Calculated properties

ωB97M-V//ωB97X-D3(BJ) predicts that gaseous InMe2(SMe) (name: (methanethiolato)dimethylindium) has a S 3p character of the vertically ionized orbital of 87 %, a H 1s character of the vertically ionized orbital of 5 %, an In 5p character of the vertically ionized orbital of 5 % and an rms radius of the orbital vacated by ionization without geometry relaxation of 1.5 Å. ωB97M-V//ωB97X-D3(BJ) predicts that gaseous SFCl (name: chlorofluorosulfur) has a S 3p character of the vertically ionized orbital of 69 %, a Cl 3p character of the vertically ionized orbital of 22 %, a F 2p character of the vertically ionized orbital of 9 % and an rms radius of the orbital vacated by ionization without geometry relaxation of 1.5 Å.